[SCC-DFTB+LJ (tight binding)] C9H5N [P-1, No. 2], under 1.5 GPa pressure: calculated band gap = 3.62 eV
[DFT-PBEsol] Ti7Te [Fm-3m, No. 225], under 12 GPa pressure: calculated band gap = 0.00 eV
[hybrid DFT (HSE06)] AgAuBr5 [C2/m, No. 12]: calculated band gap = 0.00 eV
[hybrid DFT (HSE06)] Ca3CdO [Pm-3m]: calculated band gap = 0.00 eV
[B1WC] Hf2S2SeTe [Pm], Pm order with 60% unlike pairs (remark: doubtful: a label or description may not fit the structure that was computed): calculated band gap = 0.69 eV
[mBEEF] CoRh7 [Fm-3m, No. 225] (remark: not the ground state): calculated band gap = 0.00 eV
[HISS+SOC] PtNiNb5Ti [Pmm2, No. 25], +0.75% (100) biaxial strain: calculated band gap = 0.00 eV
[hybrid DFT (HSE06)] Pb2SrTe2Se [Immm, No. 71]: calculated band gap = 1.61 eV
[PBEsol0] TiSn3SSe7 [P3m1], -1.5% biaxial strain in the (0001) plane: calculated band gap = 1.17 eV
[DD-r2SCANH] YNaSSe [R3m, No. 160]: calculated band gap = 3.43 eV
[GW (G0W0 from PBE)] B2 YMg: calculated band gap = 0.00 eV
[DFT (LDA)] C6H2Cl2O4 [P2_1/c, No. 14], -2% (001) biaxial strain: calculated band gap = 0.94 eV